With PET-MAD-S 1.6 (machine-learned potential), we obtain for Ti4CN3 (Pmmm) (-1% biaxial strain in the (010) plane) an average volume per atom of 10 A^3/atom.
With GFN1-xTB (tight binding), we obtain for GeN4Si2 (Pm) (ε_[100] = -3%, uniaxial) an average volume per atom of 12 A^3/atom.